Computed values

crystal  case  functional  remark  spin-up minus spin-down electron count in the atom's Voronoi cell [electrons]
monoclinic HfO2  niobium-oxygen pair (Nb_Hf–O_i), charge 0, spin 1/2, about C1 symmetry, nucleus: Hf with 7 O at 2.05 to 2.26 Å, 3.12 Å from the atom with the most spin  DD-PBE0 on HSE06 geometries  this charge is never the stable one  -0.007